First-principles data

formula, space group, system, method, average volume per atom [Å³ per atom]
MoWAl10, P312, -, HSE06, 15.2
Ni7Co, Fm-3m, -0.5% biaxial strain in the (001) plane, MACE-MPA-0 (machine-learned potential), 10.9
Y2BaO2, I4/mmm, -, r²SCAN, 29.1
Cu3Pt6WMo2, Cmmm, -1% biaxial strain in the (001) plane, PBEsol, 14.0
NaHCl2, Pnnm, -, vdW-DF-cx, 20.9
PbTi4SiN2, P2/m, -, PET-OMAD-S (machine-learned potential), 13.5
Co2Ti2SiGe, Pm, Pm order with 58% unlike pairs, r²SCAN, 13.2
InY4Te2S, I4/mmm, -, PBEsol, 26.4